First-principles data

formula & space group & system & expt. & theory & remark & result \\
\hline
PbMgAsO4F & C2/c & - & - & DFT (r2SCAN) & - & hole mass (harmonic mean over directions) 1.853 m_e \\
PdSe & P42/mmc & - & - & HISS & - & density of states within about 0.4 eV of the Fermi level 0.023 states/eV per atom \\
rutile VO2 & P42/mnm & (100) surface, 4.5 Å film & bulk VO2 (phase not stated): optical gap 0.6 eV (semiconducting low-temperature phase, approximate, gradual absorption edge, optical absorption) & DFT (r2SCAN) & - & calculated band gap 0.00 eV \\
TaWO4 & Cm & - & - & rVV10 & doubtful: the average over energy may be far from the value at the Fermi level itself, and can even change the other way & density of states within about 0.4 eV of the Fermi level 0.419 states/eV per atom \\
elpasolite Rb2NaCrF6 & - & - & - & HISS & - & net moment 0.30 μB per atom \\
Y8GeAs4S3 & R-3m & neutral As vacancy (site 1 of 2), 32-atom cell & - & DFT-PBEsol & - & density of states within about 0.4 eV of the Fermi level 0.295 states/eV per atom \\
SnPt2O6 & - & V_{Pt}^{×} defect in a sheet, 27-atom cell & - & DFT (LDA) & doubtful & electron affinity 7.78 eV \\
BaGa4Al3 & P4/mmm & Sn_{Al} defect (8-fold site), 1 in 12 & - & rev-vdW-DF2 & - & density of states within about 0.4 eV of the Fermi level 0.290 states/eV per atom \\
stannite Cu2HgSnSe4 & - & - & - & DFT (r2SCAN) & - & energy of formation -0.33 eV per atom \\
La2Ir3CoSi4 & P-4m2 & Zr substituting for La, 1 in 6 & - & GAM & - & substitution energy -0.34 eV \\
Al2Se5 & C2/m & freestanding sheet, 2 layers & - & N12-SX & - & calculated band gap 2.35 eV \\
FeSb2 & Pnnm & (010) surface, 6.4 Å film & - & DFT-PBEsol & - & mean distance to the nearest neighbour 2.519 Å; distance between the film's outermost nuclei 5.292 Å; shortest distance between two atoms 2.509 Å \\
In4AlP4Sb & Cm & V_{In}^{×} defect (site 1 of 4), 30-atom cell, from the pure elements & - & r2SCAN+D3(BJ) & doubtful: it includes the strain energy of another functional's geometry & defect formation energy 4.42 eV \\
Y3ScIn4N8 & Cm & Cd_{In} defect (site 3 of 4), 1 in 8 & - & r2SCAN+rVV10 & - & net spin moment of the cell 0.938 μB; largest spin moment on one atom 0.151 μB \\
Ir5CoAl4 & P4/mmm & (110) surface, 8.4 Å film & - & DFT-PBEsol & - & work function 5.07 eV \\
HfIn2 & - & (010) film, about 14 Å thick, with Sn for the outermost In & - & HISS & - & density of states within about 0.2 eV of the Fermi level 0.331 states/eV per atom \\